When Cl substituting for H (site 1 of 3) in FrRb4H5 (Immm) (sublattice concentration 1/15) is calculated with DFT-r2SCAN, the substitution energy is -3.78 eV.
When Al substituting for Sn (site 1 of 3) in La2Pd3ZnSn4 (C222) (1 in 12) is calculated with rev-vdW-DF2 (remark: doubtful: it includes the strain energy of another functional's geometry), the substitution energy is -0.63 eV.
When La substituting for Y in Mg3Y3Ir2Zn (P31m) (sublattice concentration 1/9) is calculated with vdW-DF-cx (remark: doubtful: it includes the strain energy of another functional's geometry), the substitution energy is 0.22 eV.
When Sc substituting for Sr in Sr2TiTaO6 (Fm-3m) (1 in 8) is calculated with DFT-HSE06 (remark: doubtful: it includes the strain energy of another functional's geometry), the substitution energy is 3.25 eV.
When Zn substituting for Ga (next to 1 In, 1 S and 2 Se) in a sheet of InGa3Se3S (sublattice concentration 1/12) is calculated with DFT-PBEsol, the substitution energy is 0.78 eV.
When Si substituting for C (site 2 of 2) in Hf5Ga2C3 (C2/m) (sublattice concentration 1/9) is calculated with DFT-HSE06, the substitution energy is 3.19 eV.
We ran DFT-r2SCAN on Cd substituting for Ga in β-silver gallate (sublattice concentration 1/8) and found that its substitution energy is 3.82 eV.
We ran r2SCAN+SOC on Pt substituting for Ta (site 1 of 2) in 6R-tantalum(IV) sulfide (sublattice concentration 1/8) (remark: doubtful: it includes the strain energy of another functional's geometry) and found that its substitution energy is 3.13 eV.
We ran DFT-HSE06 on Se substituting for S (site 2 of 3) in wurtzite-stannite CZGS (Pmn21) (sublattice concentration 1/16) and found that its substitution energy is 0.30 eV.
We ran DFT-r2SCAN on Ge substituting for O in rhombohedral ScCuO2 (sublattice concentration 1/14) and found that its substitution energy is 7.63 eV.
We ran DFT-r2SCAN on Au substituting for Ge in Fe13Ge3 (Pm-3m) (1 in 6) and found that its substitution energy is 0.74 eV.
We ran DFT-HSE06 on Y substituting for La in CaLaCo4Ge4 (P4/mmm) (1 in 4) and found that its substitution energy is -0.18 eV.
We ran DFT-r2SCAN on Au substituting for Ag (site 2 of 3) in Ca4MgAg3 (P4/mmm) (sublattice concentration 1/12) and found that its substitution energy is -1.02 eV.
We ran r2SCAN+D3(BJ) on Zn substituting for Al (next to 1 In and 3 Se) in InGa2AlSe4 (P3m1) (sublattice concentration 1/6) and found that its substitution energy is 0.82 eV.
When Ca substituting for Te (6-fold site) in rhombohedral arsenic(III) telluride (sublattice concentration 1/21) is calculated with rVV10, the substitution energy is -0.94 eV.
When B substituting for C (4-fold site) in Al6C3N2 (R-3m) (sublattice concentration 1/12) is calculated with DFT-r2SCAN (remark: doubtful), the substitution energy is 2.63 eV.